Calculated properties

TlHgGaF₆ (thallium mercury gallium fluoride) in P312; r²SCAN; closest Ga–F contact distance 1.90 Å; closest Hg–F contact distance 2.31 Å; closest Tl–F contact distance 2.78 Å
La6RuBr10 in P-1; r²SCAN+rVV10; 5d-projected electron count per La site in the occupied bands 1.8; barycentre of the filled part of the La 5d band referenced to the valence band edge Ev -3.11 eV; 4f-projected electron count per La site in the occupied bands 0.2; barycentre of the filled part of the La 4f band referenced to the valence band edge Ev -2.86 eV; 4d-projected electron count per Ru site in the occupied bands 7.1; barycentre of the filled part of the Ru 4d band referenced to the valence band edge Ev -2.16 eV
intermetallic Ca₃Ga₈ in Immm; r²SCAN; ΔEf -0.52 eV/atom
Ba₂HIO₆ in Cm; r²SCAN; average net Bader charge per Ba atom 1.65 e; average net Bader charge per H atom 0.59 e; average net Bader charge per I atom 3.53 e; average net Bader charge per O atom -1.24 e
La7Pt2S2 in Imm2; r²SCAN; ΔEf -1.26 eV/atom
PtAu₂F₈ (platinum gold fluoride) in P2₁/c; r²SCAN; total magnetic moment per atom 0.18 μB per atom
BaAgCuCl₅ (barium silver copper chloride) in C2/c; r²SCAN+rVV10; ΔEf -1.54 eV/atom
TmOsB₄ (thulium osmium boride) in Pbam; r²SCAN; minimum B–B interatomic distance 1.72 Å; closest Os–B contact distance 2.24 Å; closest Tm–B contact distance 2.62 Å
Ag₂PbMnF₈ (silver lead manganese fluoride) in P2/m; r²SCAN+U; electron effective mass 10.00 m_0
Ba4Re6O19 in I23; r²SCAN; ΔEf -2.22 eV/atom
intermetallic LaPd₃Au₉ in C2/m; r²SCAN; Fermi-level density of states g(EF) in the presence of SOC 0.30 per eV per atom
intermetallic HfMoGa₂ in Pnma; r²SCAN; Fermi-level density of states g(EF) in the presence of SOC 0.39 per eV per atom